Simulation summary

[PET-OMat-S+D3(BJ) (machine-learned potential)] SiSSe (C2/m), at 1 gigapascals: lowest zone-center optical phonon frequency (negative if imaginary) = 86.59 1/cm
[PBEsol] BeMn2O3 (Imm2), on the lattice of BeZn2O3: lowest zone-center optical phonon frequency (negative if imaginary) = 90.18 1/cm
[PBEsol] HfVAl (P4/nmm): lowest zone-center optical phonon frequency (negative if imaginary) = 94.28 1/cm
[r2SCAN] Ti4PtLi (P4/mmm), (110) biaxial strain, ε = -1.6%: lowest zone-center optical phonon frequency (negative if imaginary) = 113.0 1/cm
[PBEsol] ScCl3 (Pm-3m): lowest zone-center optical phonon frequency (negative if imaginary) = 74.26 1/cm, average electronic part of the relative permittivity = 3.635, static refractive index n(0) averaged over directions = 1.907, linear birefringence (e-ray index minus o-ray index) = 0.000
[r2SCAN] SnCdSeTe (Pm), on the lattice of SnGeSeTe: lowest zone-center optical phonon frequency (negative if imaginary) = 37.17 1/cm
[PBEsol] TiAuZn2 (P4/mmm): lowest zone-center optical phonon frequency (negative if imaginary) = 95.74 1/cm, phonon-limited basal-plane resistivity at room temperature = 20.90 uOhm cm, phonon-limited electrical resistivity ρc at room temperature = 43.96 uOhm cm, EPC constant λ = 0.555, 300 K electron mean free path = 3.665 nm
[HSE06] MnGaSi (I4/mmm): lowest zone-center optical phonon frequency (negative if imaginary) = 90.24 1/cm